Computed values

MEAM (force field) run on Mn2Co2Ni5 (space group C2/m, monoclinic) finished: bulk modulus K = 183 GPa
HSE06+D3 run on CH4N2Te (space group P2_12_12, orthorhombic), at 0.5 GPa finished: theoretical band gap Eg = 2.93 eV